Crystal, Space group, System, Functional, Remark, Result, expt.
In₂Cu₃Ni₃, No. 25, -, PBEsol, -, density of states within about 0.2 eV of the Fermi level 0.515 states/eV per atom, -
Mo₂WTa, No. 10, biaxially strained by +2% in the (001) plane, EAM (force field), -, volume 17 Å³ per atom, -
ordered Cd₀.₅Mg₀.₅F₂, No. 65, -, PBE, -, computed band gap 4.3 eV, -
hexagonal cadmium telluride, -, -, bond-order (force field), -, shear modulus (Hill average) 15.79 GPa; Young's modulus (Hill average) 41.48 GPa; elastic constant C11 59.36 GPa; elastic constant C12 27.79 GPa; elastic constant C13 23.81 GPa; elastic constant C33 63.58 GPa, "CdTe (F-43m): shear modulus 14.2 GPa; CdTe (zincblende, F-43m): Young's modulus 37 GPa"
AlB₃N₂P₂, No. 156, biaxially strained by +1.2% in the (0001) plane, PBE+D3(BJ), doubtful, energy relative to the unstrained cell 5.874 meV/atom, -
MnNaKO₃, No. 63, -, PBE+U, -, formation energy -1.8 eV per atom, -
VHfN₂, No. 123, -, LDA, doubtful: it includes the strain energy of another functional's geometry, formation energy -1.7 eV per atom, -
K3LiO2, Pn-3m, -, PBEsol, -, hole mass (harmonic mean over directions) 3.841 m_e, -